Computed values

crystal & symmetry & method & volume [Å³ per atom] \\
\hline
cubic zinc dioxide & - & LDA+U & 8 \\
MgCa$_4$Te$_5$ & R-3m & GAM & 33 \\